Calculated properties

## surface reaction Al(CH3)2F_ads → Al(CH3)2_ads + F_ads on CoAl(110), Al/Co termination
harmonic transition-state theory on optB88-vdW//rev-vdW-DF2 results
remark: the same calculation in rev-vdW-DF2 missed its lab check on barriers
decadic logarithm of the forward rate coefficient in s⁻¹ at 200 °C: 7.7
decadic logarithm of the forward rate coefficient in s⁻¹ at 300 °C: 8.7
decadic logarithm of the forward rate coefficient in s⁻¹ at 400 °C: 9.4
log10 of the backward rate constant in site⁻¹ s⁻¹ at 300 °C and unit coverages: 12.0
log₁₀ of the surface reaction probability per collision from the gas phase at 300 °C: 0.0

## bare RuAl(110), C atom (bonded to 2 H and C, and to Ru of the surface) of intact adsorbed C2H4, coverage 1.00 per nm²
RPBE ΔSCF on r²SCAN+rVV10 geometries results
remark: not checked against measurements
C 1s core-level shift relative to C bonded to 2 H and one C in gas-phase C2H4 after adding the work function of the adsorbate-free surface: -2.65 eV

## cubic Cu (space group Fm-3m), Mo-F pair (Mo on Cu's site and F on Cu's site), 108-site supercell
PBEsol on rescaled r²SCAN geometries results
remark: not checked against measurements; only an order of magnitude, with no vibrational entropy
log₁₀ K_pair at 100 °C (dilute-limit equilibrium ratio of pair concentration to the product of isolated-solute concentrations, all per host atom): 3.1
log₁₀ K_pair at 400 °C (dilute-limit equilibrium ratio of pair concentration to the product of isolated-solute concentrations, all per host atom): 1.7

## amorphous InGaZnO4, 12 non-hydroxyl O atoms (those within 4 Å of the defect) at interstitial H (charge +1; as a hydroxyl; nearest metals In at 2.6 Å, In at 2.7 Å, Ga at 3.0 Å, Ga at 3.0 Å and Zn at 3.4 Å)
r2SCAN results
remark: not checked against measurements; a learned potential made the glass; without the cell's charged background, about 0.2 eV higher per unit of positive charge
mean initial-state chemical shift in O 1s binding energy with respect to the same sites in the defect-free host: -0.04 eV

## homogeneous gas reaction in which WF6 and BH3 swap ligands to yield WHF5 and BH2F
PBE0-D3(BJ)//ωB97X-D3(BJ) results
remark: not checked against measurements
reaction enthalpy ΔH_r (298 K): 20.4 kJ mol⁻¹

## zinc-blende InAs (space group F-43m), Er on In's site, neutral, 1e20 defects/cm³
r²SCAN + T-matrix and Boltzmann transport results
remark: this method missed its lab check; the host's gap nearly or wholly closes in this functional
average mass-only phonon-defect scattering rate at 0.5 THz: 0.015 ns⁻¹
average mass-only phonon-defect scattering rate at 1 THz: 0.58 ns⁻¹
average mass-only phonon-defect scattering rate at 1.5 THz: 11 ns⁻¹
average mass-only phonon-defect scattering rate at 2 THz: 5.4 ns⁻¹

## elementary step TiCl4* + AlH2* → AlH2Cl* + TiCl3* on Al-terminated Al3Ti(110)
rev-vdW-DF2 results
remark: this method puts whole depositions too far uphill
ΔE_r (each adsorbed species calculated separately): 0.11 eV

## free pair of neutral aluminum and thallium atoms, lowest electronic state found
scalar-relativistic r²SCAN results
energy gap between the two lowest electronic configurations found at 2.2 Å: 0.84 eV
energy gap between the two lowest electronic configurations found at 2.4 Å: 0.42 eV